{"compound": "NaSr₃TaO₆", "space_group": "#167", "system": "neutral Ta_Na, 44 atoms/cell", "method": "vdW-DF2", "M_tot per cell [μB]": 2, "maximum spin magnetic moment on a single atom [μB]": 1.136}
{"compound": "černýite (CCdTS)", "system": "As_Cd, 1/4 substitution", "method": "WC", "remark": "doubtful", "M_tot per cell [μB]": 0.182, "maximum spin magnetic moment on a single atom [μB]": 0.024}
{"compound": "lanthanum fluoride sulfide", "space_group": "#194", "system": "neutral V_F, 24 atoms/cell", "method": "PBEsol", "remark": "doubtful", "M_tot per cell [μB]": 0.407, "maximum spin magnetic moment on a single atom [μB]": 0.050}
{"compound": "Ga₃NPAs", "space_group": "#156", "system": "S_As (site 1 of 2), 1/8 substitution", "method": "HSE06", "remark": "doubtful", "M_tot per cell [μB]": 0.000, "maximum spin magnetic moment on a single atom [μB]": 0.000}
{"compound": "Ba₂AuSb", "space_group": "#225", "system": "neutral Au_Sb, 32 atoms/cell", "method": "r²SCAN+rVV10", "remark": "doubtful", "M_tot per cell [μB]": 2}
{"compound": "In₃GaAl₃N₇", "space_group": "#8", "system": "neutral Nᵢ, 42 atoms/cell", "method": "r²SCAN+rVV10", "M_tot per cell [μB]": 1, "maximum spin magnetic moment on a single atom [μB]": 0.246}
{"compound": "RbLiCrO₄", "space_group": "#159", "system": "H_O (5-fold site), 1/24 substitution", "method": "PBEsol", "M_tot per cell [μB]": 1, "maximum spin magnetic moment on a single atom [μB]": 0.632}
{"compound": "InSnVBr₆", "space_group": "#149", "system": "Se_Br, 1/18 substitution", "method": "PBEsol", "M_tot per cell [μB]": 5, "maximum spin magnetic moment on a single atom [μB]": 1.964}
{"compound": "magnesium dicarbide", "space_group": "#136", "system": "Re_Mg, 1/16 substitution", "method": "mBEEF", "M_tot per cell [μB]": 0.999, "maximum spin magnetic moment on a single atom [μB]": 0.764}
{"compound": "TeO3", "space_group": "R-3c", "system": "Ir substituting for Te, 1 in 8", "method": "LDA", "M_tot per cell [μB]": 2.996, "maximum spin magnetic moment on a single atom [μB]": 1.218}
{"compound": "magnesium ferrite", "space_group": "#10", "system": "Mn_Fe, 1/8 substitution", "method": "WC", "M_tot per cell [μB]": 1, "maximum spin magnetic moment on a single atom [μB]": 3.476}
{"compound": "Mg6S5Se", "space_group": "C2/m", "system": "P substituting for S (site 2 of 3), 1 in 20", "method": "DSH", "M_tot per cell [μB]": 1, "maximum spin magnetic moment on a single atom [μB]": 0.465}